K2Li2TiSe4 (space group C222, no. 21) was studied in DFT-r2SCAN, where its formation enthalpy equals -1.44 eV atom⁻¹.

When NaN3 (R-3m) is measured, the formation enthalpy is 21.7 kJ/mol (298.15 K). Within DFT-r2SCAN, sodium azide (space group P4/mbm, no. 127) is found to have a formation enthalpy of -0.07 eV atom⁻¹.

Within r2SCAN+rVV10, K6HgTeSe3 (space group P63mc, no. 186) is found to have a formation enthalpy of -1.17 eV atom⁻¹.

In the lab, NbOCl3 (P42/mnm) shows a formation enthalpy of -210.5 kcal/mol (298 K). niobium(V) oxychloride (space group Imm2, no. 44) was studied in r2SCAN+D4, where its formation enthalpy equals -1.97 eV atom⁻¹.

Within r2SCAN+rVV10, La3Th (space group P21/m, no. 11) is found to have a formation enthalpy of 0.08 eV atom⁻¹.

Th2COCl2 (space group P-4m2, no. 115) was studied in r2SCAN+rVV10, where its formation enthalpy equals -2.44 eV atom⁻¹.

Within DFT-r2SCAN, MnRhBe2 (space group Fm-3m) is found to have a formation enthalpy of -0.49 eV atom⁻¹.

Within DFT-r2SCAN, LiMgIn2 (space group Pmm2, no. 25) is found to have a formation enthalpy of -0.24 eV atom⁻¹.

TiBH (space group P63/mmc) was studied in DFT-r2SCAN, where its formation enthalpy equals -0.81 eV atom⁻¹.

Be2BrF3 (space group Ima2, no. 46) was studied in DFT-r2SCAN, where its formation enthalpy equals -2.90 eV atom⁻¹.

sodium tetrathiophosphate (space group I-43m, no. 217) was studied in DFT-r2SCAN, where its formation enthalpy equals -1.05 eV atom⁻¹.

Within r2SCAN+rVV10, Na4HgSb2 (space group R-3m, no. 166) is found to have a formation enthalpy of -0.44 eV atom⁻¹.